DFT results

compound; symmetry; functional; remark; energy of mixing from PbTe and PbS in the Fm-3m structure [meV/atom]
Pb4TeS3; Pm-3m; DFT (PBE); doubtful: it includes the strain energy of another functional's geometry; 70.16